DFT results

formula & symmetry & case & method & remark & defect relaxation volume in charge state +1 at E$_{F}$ = E$_{VBM}$ [Å^3] & relaxation volume for q = +1, E$_{F}$ at the CBM [Å^3] & strain derivative of the defect formation energy, dE_f/dε, for biaxial tension in the (001) plane, q = +1, E$_{F}$ at the VBM [meV/%] & dE_f/dε for uniaxial stress ∥ [100] (ε > 0 in tension, q = +1, E$_{F}$ = E$_{VBM}$, min. over orientations) [meV/%] & strain coefficient of the formation energy (tension positive) for uniaxial loading along [100] with free lateral relaxation, most positive over orientations, charge +1, Fermi level at E$_{V}$ [meV/%] \\
\hline
alpha-Al$_{2}$O$_{3}$ & R$\bar{3}$c & V$_{\mathrm{O}}$-Mg$_{\mathrm{Al}}$, in its lowest form at each charge & DD-r2SCAN & not checked against measurements & 5.4 & 13.4 & -76 & -55 & 14 \\